Calculations on MnPt5 (100) (#65) (7.7 Å slab) with MGGAC yield an average DOS within approximately ±0.2 eV of the Fermi level of 0.868 states/eV per atom, a spin polarization P close to the Fermi level of 9.88 % and a largest atomic spin magnetic moment of 4.329 Bohr magnetons.
Calculations on Pt4PdAu (P4/mmm) with DFT (PBEsol) yield an average DOS within approximately ±0.2 eV of the Fermi level of 1.461 states/eV per atom, a Hill-averaged shear modulus GH of 60.73 GPa, a Hill Young's modulus EH of 168.7 GPa, a C11 of 361.4 GPa, a C12 of 182.7 GPa and a C13 of 221.2 GPa.
With DFT (PBEsol), we obtain for Ba2CoN2 (010) (#12) (11.2 Å slab) an average DOS within approximately ±0.2 eV of the Fermi level of 0.576 states/eV per atom, a spin polarization P close to the Fermi level of -32.26 % and a largest atomic spin magnetic moment of 0.937 Bohr magnetons.
With BEEF-vdW, we obtain for Sc5PdGa4 (110) (#123) (4.7 Å slab) an average DOS within approximately ±0.2 eV of the Fermi level of 1.221 states/eV per atom.
Calculations on ScRh2Si2 (100) (#139) (7.9 Å slab) with DFT-LDA yield an average DOS within approximately ±0.2 eV of the Fermi level of 0.520 states/eV per atom.
With DFT-LDA, we obtain for CaPd2SiP (100) (#107) (8.2 Å slab) an average DOS within approximately ±0.2 eV of the Fermi level of 0.515 states/eV per atom.
With HISS, we obtain for MgIr2In (110) (#225) (4.5 Å slab) (remark: doubtful) an average DOS within approximately ±0.2 eV of the Fermi level of 0.495 states/eV per atom.
Calculations on the (110) surface of Sc3BiTe2 (I4/mmm) (11.7 Å film) with r2SCAN+SOC yield an average DOS within approximately ±0.2 eV of the Fermi level of 0.658 states/eV per atom.